DFT results

Compound & System & Theory & Remark & Result \\
\hline
amorphous 2:3:1 indium-gallium-zinc oxide & O atom (neighbours Ga at 1.85 Å (which has 3 O), Ga at 1.92 Å (5 O), In at 2.30 Å (5 O); 2.5 Å from the defect) at an O vacancy with one H 2.3 Å away (charge 0; as H on metal; the missing O was bonded to 2 In and 1 Ga; the metals nearest to the vacant site are Ga at 1.7 Å, In at 1.8 Å, In at 2.5 Å, Ga at 2.9 Å and Zn at 3.1 Å) & r²SCAN & a learned potential made the glass; this form is never the stable one in HSE06 & integrated s spin density within the atom's PAW sphere 0.004 electrons; p-orbital spin population in the atom's PAW sphere 0.032 electrons \\
low-density amorphous structure of InGaZnO4 at 4.75 grams per cubic centimetre & H atom (neighbours Zn at 1.68 Å (which has 3 O), In at 2.13 Å (5 O); nearest O at 2.69 and 3.08 Å) at an O vacancy holding one H (charge 0; as H on metal; the missing O was bonded to 2 In and 1 Zn; nearest metals In at 2.1 Å, Zn at 2.2 Å, In at 2.4 Å, Ga at 3.1 Å and Ga at 3.8 Å) & LAK on r2SCAN geometries & a learned potential made the glass; it may ionize in a larger cell; this form is never the stable one in HSE06 & integrated s spin density within the atom's PAW sphere 0.015 electrons \\